First-principles data

Formula	Space group	Case	Functional	Remark	Result
chlorinated monoclinic HfO2(-111), with 9.2 Cl per nm²	-	reaction HfH4* → Hf vacancy + HfH4(g) at a top Hf atom (originally bonded to 4 O and 3 Cl), 1.31 nm² cell	RPBE//r2SCAN+rVV10	not checked against measurements; includes the strain of a crowded layer; may include a rearrangement of the surface	desorption energy of the etch product 4.40 eV
4H-SiC	-	O–B complex (Oᵢ–B_C), 4H polytype, C(h) site, q = 0, S = 1/2, symmetry ~Cs	HSE06	this charge is never the stable one	net spin on all the B atoms 0.43 electrons; net spin on all the C atoms 0.23 electrons; net spin on all the O atoms 0.09 electrons; net spin on all the Si atoms 0.25 electrons
a 4-atom Pd cluster on hydroxylated α-Al2O3(0001), with 15.3 bridging OH per nm²	-	unreacted with the surface	r2SCAN+rVV10	this method missed its lab check; may include a change of the surface itself; a much lower form may have been missed; the flat form may be barely stable, or a saddle	energy of the heaped or upright form less the flat-lying form -2.62 eV
gaseous Rh(C2H4)2	-	name: bis(ethylene)rhodium	ωB97X-D3(BJ)	-	Hirshfeld charge on the Rh atom 0.20 e; Hirshfeld charge on each ethylene ligand -0.10 e; Hirshfeld spin population on the Rh atom 0.92; Hirshfeld spin population on each ethylene ligand 0.04
the reaction MoHI3* → MoI3* + H* on Mo(110)	-	-	rev-vdW-DF2	this method puts whole depositions too far uphill; a bond is so stretched that an adsorbate may be little more than its pieces	reaction energy (each species adsorbed separately) -0.13 eV
wurtzite-structure GaN	-	(0001) thin film under +2% biaxial strain	PBEsol	not checked against measurements	electromechanical coupling kt² 2.7 %
silver (100) surface, bare before adsorption, with 9.0 × 10¹⁴ Cl atoms/cm² adsorbed	-	reaction HCl(g) → Cl(surface) + 1/2 H2(g), 1.33 nm² supercell	r2SCAN+rVV10	this method missed its lab check; a rebuilt layer, which a real surface needn't reach	mean reaction energy (from zero up to this coverage) -0.80 eV
fifth transition state in the aqueous cleavage of the Si-N bond of Si(NH2)3-N(SiH3)2 (a cluster model of silicon nitride) by H3PO4	-	3 further explicit waters, etchant at 1 mol/L, associative path; at this point: 2 H transfers	ωB97M-V/SMD//B3LYP-D4	-	Si-N Wiberg bond order (bond to the leaving group) 0.49; intrinsic atomic orbital charge on the central Si 1.72 e; intrinsic atomic orbital charge on the leaving N -1.15 e
ZrO₂ (polar orthorhombic Pca2₁) doped with Ca on 3.12% of the cation sublattice and charge-balanced by vacancies on 1.56% of O sites	-	film orientation (111), biaxial strain -2%, alloy model: one Zr₃₁CaO₆₃ SQS, domain state: single, tensor axes: 1 = long axis, 3 = P direction from the fluorite reference	PBEsol	not checked against measurements	piezoelectric constant d33,f of a clamped film (along its normal) -4.31 pm/V
second transition state in the aqueous cleavage of the Si-O bond of Si(OH)3-OTi(OH)3 (a cluster model of a silicate of Ti) by acid hydrolysis with H3O⁺	-	3 further explicit waters, etchant at 1 mol/L, associative path; at this point: H transfer	ωB97M-V/SMD//B3LYP-D4	-	Si-O Wiberg bond order (bond to the leaving group) 0.53; intrinsic atomic orbital charge on the central Si 1.89 e; intrinsic atomic orbital charge on the leaving O -0.75 e
LiC6	P6/mmm	r2SCAN structure	HSE06 + Boltzmann transport with a constant mean free path	the same calculation in r2SCAN missed its lab check; so anisotropic that a polycrystal's value can lie far from the mean	apparent carrier density from the size of the mean Hall coefficient at 295 K 2.47 ×10²² cm⁻³; Hall mobility at 295 K per nm of mean free path 1.98 cm²/(V s)
gas-phase reaction Ge(iPr)4 → GeH(iPr)3 + propene	-	-	PBE0-D3(BJ)	-	magnitude of the transition state's imaginary frequency 758 cm-1; C-H distance in the transition state (breaking bond) 1.806 Å; Ge-C distance in the transition state (breaking bond) 2.380 Å; Ge-H distance in the transition state (forming bond) 1.789 Å
amorphous InGaZnO4 (cooled at 3 K/ps)	-	O atom (bonded to 2 In and 1 Zn; 3.69 Å from the defect) at interstitial H (charge +1; as a hydroxyl; nearest metals Ga at 2.3 Å, Ga at 2.4 Å, In at 2.6 Å, Ga at 3.0 Å and Ga at 3.0 Å)	r2SCAN	such values missed their lab check; a learned potential made the glass	quadrupole coupling C_Q of ¹⁷O 5.98 MHz; field-gradient asymmetry η 0.21
thermal ALD of CuAl2 on Al-terminated θ-CuAl2(001) from Cu(P(CH3)3)Cp, then Al(CH3)2Cl, then H2	-	doses: 10 Pa for 2 s then 100 Pa for 10 s then 100 Pa for 10 s, with 5 s purges	a mean-field microkinetic model on RPBE//rev-vdW-DF2 (worse than guessing on published processes)	this model missed its lab check; the precursor already loosens a ligand as it lands; the model has no sink for the precursor's carbon, so any that stays limits growth; saturation is unsure, as dense layers rebuild the surface; no growth of CuAl2, with solid C favoured; that may be false, as this functional puts deposition too far uphill; the co-reactant alone keeps depositing its own metal	net Al growth per cycle (300 °C) 1.2 atoms/nm²; net Cu growth per cycle (300 °C) 0.14 atoms/nm²
zinc-blende Si₀.₅Ge₀.₅	F-43m	Ge-site vacancy (V_Ge), an ordered alloy, charge -1, spin 1/2, about Cs symmetry, nucleus: Ge with 4 Si at 2.40 to 2.46 Å, 2.46 Å from the atom with the most spin	DD-PBE0 on HSE06 geometries	a lower, rearranged state exists; the state is in doubt; the ground state is unsure	net spin on the atom (in its Voronoi cell) 0.051 electrons
initially bare bixbyite In2O3(111), after replacing 1.7 O per nm² by S	-	1.78 nm² supercell	HSE06//r2SCAN+rVV10	-	shift of the vacuum level from the unmodified surface (against the potential deep in the slab) 0.34 eV
the aqueous cleavage of the B-O bond of B(OH)F-OSi(OH)3 (a cluster model of borosilicate glass) by water (helped by H3PO4)	-	3 further explicit waters, etchant at 1 mol/L, associative path	r2SCAN-D4/SMD//B3LYP-D4	this method missed its lab check	Gibbs energy of the reactant complex relative to the separated reactants (25 °C) 1.4 kJ/mol; Gibbs energy of the first transition state relative to the separated reactants (B-O forms, 25 °C) 20.0 kJ/mol; Gibbs energy of the first intermediate relative to the separated reactants (adduct, 25 °C) -9.1 kJ/mol; Gibbs energy of the second intermediate relative to the separated reactants (adduct, 25 °C) 2.5 kJ/mol; Gibbs energy of the third transition state relative to the separated reactants (B-O breaks and H transfer, 25 °C) 36.4 kJ/mol; Gibbs energy of the product complex relative to the separated reactants (25 °C) 9.3 kJ/mol
I atom elimination from SiFI₂ upon gas-phase electron capture to leave the SiFI⁻ anion	-	-	ωB97M-V//ωB97X-D3(BJ)	not checked against measurements	thermochemical threshold energy at 0 K 0.12 eV
hydroxylated monoclinic ZrO2(-111), with 4.5 bridging OH per nm²	-	tetrakis(dimethylamido)hafnium adsorbed on a full inhibitor layer of aniline (bound by aniline + OH* → C6H6N* + H2O; 2.3 per nm²), 1.33 nm² cell	transition-state theory on HSE06-D3(BJ)//r2SCAN+rVV10	not checked against measurements; it binds more strongly between the inhibitors; rates may be too high at low temperature; with estimated vibrations	Arrhenius activation energy of molecular desorption (250 °C) 1.02 eV; log10 of the rate constant of molecular desorption in s⁻¹ (150 °C) 6.9; log10 of the rate constant of molecular desorption in s⁻¹ (250 °C) 9.3; log10 of the rate constant of molecular desorption in s⁻¹ (350 °C) 10.8
perovskite cell of 8 SrTiO₃ units with 4 of its strontium atoms replaced by barium	-	one quasi-random cell, stress-free, space group Cc, pseudocubic axes a ≤ b ≤ c, single domain at 0 K and fixed strain	PBEsol	the same calculation in r2SCAN+rVV10 missed its lab check; seems to include a switch that may be irreversible; the cell is polar, so this may be a frozen ferroelectric's response; omits the quantum motion that keeps real SrTiO3 non-polar	permittivity between fields of ±1 MV/cm (along b) 266; polarization induced by 1 MV/cm (along b, in the stiffer sense) 7.33 μC/cm²; energy density stored at 1 MV/cm (along b, in the stiffer sense) 3.21 J/cm³; polarization induced by 1 MV/cm (along b, in the softer sense) 39.57 μC/cm²; energy density stored at 1 MV/cm (along b, in the softer sense) 4.51 J/cm³
α-cristobalite SiO₂(101) with 4.9 Q³ silanols/nm²	-	O atom (in Cl3HOTa; bonded to H and Ta; accepting an H bond from O) of the adsorbed product of the step O-TaCl4* + H2O → O-TaCl3(OH)* + HCl (earlier: TaCl5 binds at O-H and loses Cl as HCl), adsorption density 0.61 nm⁻²	r2SCAN ΔSCF on r2SCAN+rVV10 geometries	its lab check passed, but had no case like this; the product may have lower forms	core-level O 1s binding energy (from the vacuum level of the adsorbate-free surface, calibrated to one measured line) 538.27 eV; core-level O 1s binding-energy shift (relative to the substrate's own line) 0.30 eV; initial-state part of the O 1s shift (relative to the substrate's own line) 0.76 eV; final-state (screening) part of the O 1s shift (relative to the substrate's own line) -0.46 eV
clean (110) facet of W	-	reaction EtI → C2H5* + I* (EtI = iodoethane), A = 1.13 nm², P = 10 Pa	transition-state theory on rev-vdW-DF2//r2SCAN+rVV10	this method missed its lab check on sticking probabilities; with estimated vibrations	log10 of the net rate per site in s⁻¹, ignoring competing reactions (150 °C) 4.3; log10 of the net rate per site in s⁻¹, ignoring competing reactions (250 °C) 4.3; log10 of the net rate per site in s⁻¹, ignoring competing reactions (350 °C) 4.2; log10 of the net rate per site in s⁻¹, ignoring competing reactions (450 °C) 4.2
hydroxylated (0001) slab of wurtzite ZnO (bridging OH: 5.6 nm⁻²)	-	C atom (in C2H5S; bonded to 2 H, C and S) of reacted EtSH (split into C2H5S (on Zn) and H (on O)), adsorption density 0.92 nm⁻²	r2SCAN ΔSCF on r2SCAN+rVV10 geometries	its lab check passed, but had no case like this; the slab has an unscreened polarization field; the slab's own field lowers the top's lines by roughly 0.2 eV against the substrate's; other products may be lower	core-level C 1s binding energy (from the vacuum level of the adsorbate-free surface, calibrated to one measured line) 288.88 eV
AlN (wurtzite), Sc content 8.33% of cation sites	-	(0001)-oriented film at -1% epitaxial strain, biaxial, one Al₄₄Sc₄N₄₈ special quasirandom structure, uniform switching through the hexagonal layered (h-BN-type) phase	HSE06 on r2SCAN+rVV10 geometries	not checked against measurements	switching barrier 455.9 meV per formula unit